formula; symmetry; method; calculated E_opt (lowest bright exciton, QP gap from G0W0) [eV]
Ca2 N8 Si5; Cc, No. 9; the Bethe-Salpeter equation (on r2SCAN's bands, from G0W0's gap); 5.55